First-principles data

Task: estimate the r²SCAN+U, at the ground state's structure result for LiSrBr₃ in No. 62.
Answer: predicted position of the Eu(II) 5d state below the host CB edge 1.39 eV

Task: estimate the r²SCAN+U, at the ground state's structure result for BaCaSiS₄ in No. 62.
Answer: predicted position of the Eu(II) 5d state below the host CB edge 0.65 eV

Task: estimate the r²SCAN+U, at the ground state's structure result for perovskite KMgF3 in Pm-3m.
Answer: predicted position of the Eu(II) 5d state below the host CB edge 0.61 eV

Task: estimate the r²SCAN+U, at the ground state's structure result for strontium bromide in No. 164.
Answer: predicted position of the Eu(II) 5d state below the host CB edge 0.92 eV

Q: What does r²SCAN+U, at the ground state's structure give for NaBa₄B₃N₆ in No. 229?
A: The predicted position of the Eu(II) 5d state below the host CB edge is 0.22 eV.

Task: estimate the r²SCAN+U, at the ground state's structure result for KBa₄B₃N₆ in No. 229.
Answer: predicted position of the Eu(II) 5d state below the host CB edge 0.17 eV